Calculated properties

r²SCAN gives LaMgPd6 (P4/mmm) (remark: metallic, and in good metals electrons carry most of the heat) a Pugh's ductility index (B/G) of 3.43, a vl of 4.23 km s⁻¹, a transverse sound velocity of 1.94 km s⁻¹, an average elastic wave velocity vm of 2.19 km s⁻¹, a Debye temperature of 253 K and a lower limit of lattice thermal conductivity of 0.68 W/m-K. r²SCAN predicts that Nb₁₂MoO₃₃ (No. 1) has a Pugh's ductility index (B/G) of 2.49, a vl of 7.59 km s⁻¹, a transverse sound velocity of 3.88 km s⁻¹, an average elastic wave velocity vm of 4.35 km s⁻¹, a Debye temperature of 539 K and a lower limit of lattice thermal conductivity of 1.5 W/m-K. r²SCAN gives TiCrB2 (Amm2) (remark: metallic, and in good metals electrons carry most of the heat) a Pugh's ductility index (B/G) of 1.17, a vl of 10.1 km s⁻¹, a transverse sound velocity of 6.41 km s⁻¹, an average elastic wave velocity vm of 7.05 km s⁻¹, a Debye temperature of 1001 K and a lower limit of lattice thermal conductivity of 2.9 W/m-K. r2SCAN+rVV10 gives ordered EuI₁.₅Br₀.₅ (No. 156) a Pugh's ductility index (B/G) of 1.95, a vl of 2.13 km s⁻¹, a transverse sound velocity of 1.18 km s⁻¹, an average elastic wave velocity vm of 1.31 km s⁻¹, a Debye temperature of 113 K and a lower limit of lattice thermal conductivity of 0.21 W/m-K. r²SCAN gives GeV₄S₈ (No. 119) a Pugh's ductility index (B/G) of 1.38, a vl of 5.76 km s⁻¹, a transverse sound velocity of 3.50 km s⁻¹, an average elastic wave velocity vm of 3.86 km s⁻¹, a Debye temperature of 438 K and a lower limit of lattice thermal conductivity of 1.0 W/m-K. r²SCAN gives SrZn2Ge2 (I4/mmm) (remark: metallic, and in good metals electrons carry most of the heat) a Pugh's ductility index (B/G) of 2.71, a vl of 3.93 km s⁻¹, a transverse sound velocity of 1.96 km s⁻¹, an average elastic wave velocity vm of 2.20 km s⁻¹, a Debye temperature of 239 K and a lower limit of lattice thermal conductivity of 0.58 W/m-K. r²SCAN predicts that CaLaNi₂Pt₆B₂ (No. 65) (remark: metallic, and in good metals electrons carry most of the heat) has a Pugh's ductility index (B/G) of 2.28, a vl of 4.52 km s⁻¹, a transverse sound velocity of 2.38 km s⁻¹, an average elastic wave velocity vm of 2.66 km s⁻¹, a Debye temperature of 317 K and a lower limit of lattice thermal conductivity of 0.83 W/m-K. r²SCAN predicts that CuMn₂Se₂S₂ (No. 216) (remark: metallic, and in good metals electrons carry most of the heat) has a Pugh's ductility index (B/G) of 2.70, a vl of 4.84 km s⁻¹, a transverse sound velocity of 2.41 km s⁻¹, an average elastic wave velocity vm of 2.71 km s⁻¹, a Debye temperature of 303 K and a lower limit of lattice thermal conductivity of 0.76 W/m-K.